DFT results

With r2SCAN+rVV10, we obtain for the reaction O-H* + Ru(cymene)(chd) → O-Ru(cymene)(chd·H)* (Ru(cymene)(chd) = (1,3-cyclohexadiene)(p-cymene)ruthenium) at a full inhibitor layer of (dimethylamino)trimethylsilane (bound by SiMe3(NMe2) + H* → SiC3H9* + C2H7N; 2.8 per nm²), less one molecule per cell, on a-SiO$_{2}$ slab with 4.1 surface OH per nm² (simulation cell cross-section 1.45 nm²) (remark: an unconfirmed saddle; one patch of a glass that a learned potential made; the slab has a lower form) a d$_{TS}$(H–C), reacting atoms of 1.11 Å, a d$_{TS}$(Ru–O), reacting atoms of 3.17 Å, a d$_{TS}$(O–H), reacting atoms of 2.10 Å and a d$_{TS}$(Ru–C), reacting atoms of 2.75 Å.
With r2SCAN+rVV10, we obtain for the reaction N-H* + RuCp2 → N-Ru(C5H5)* + CpH (RuCp2 = bis(cyclopentadienyl)ruthenium) at a full inhibitor layer of acetic acid (bound by AcOH + NH2* → C2H3O2* + NH3; 4.3 per nm²), less one molecule per cell, on amorphous Si3N4 with 4.3 NH2 and 4.3 NH per nm² (1.16 nm² cell) (remark: one patch of a glass that a learned potential made; the slab has a lower form) a d$_{TS}$(H–C), reacting atoms of 1.33 Å, a d$_{TS}$(Ru–N), reacting atoms of 2.25 Å, a d$_{TS}$(N–H), reacting atoms of 1.39 Å, a d(Ru–C)_TS, shortest of 5 reacting pairs of 2.40 Å and a maximum reacting Ru-C separation at the transition state among 5 of 3.64 Å.
With r2SCAN+rVV10, we obtain for the reaction O-H* + Hf(MeCp)2Me(OMe) → O-Hf(MeCp)2(OMe)* + CH4 (Hf(MeCp)2Me(OMe) = methoxo(methyl)bis(methylcyclopentadienyl)hafnium) at a full inhibitor layer of (dimethylamino)trimethylsilane (bound by SiMe3(NMe2) + H* → SiC3H9* + C2H7N; 2.5 per nm²), less one molecule per cell, on a-HfO$_{2}$ slab with 6.7 surface OH per nm² (simulation cell cross-section 1.19 nm²) (remark: a spectator ligand has slipped on or left its metal; an unconfirmed saddle; one patch of a glass that a learned potential made) a d$_{TS}$(H–C), reacting atoms of 1.46 Å, a d$_{TS}$(Hf–O), reacting atoms of 2.19 Å, a d$_{TS}$(O–H), reacting atoms of 1.17 Å and a d$_{TS}$(Hf–C), reacting atoms of 2.51 Å.